Computed values

- Cu2CdGeS2Se2 [C2], Hg substituting for Cd, 1 in 4: HSE06 calculated widest gap near the Fermi level 1.139 eV, calculated gap between filled and empty levels 1.139 eV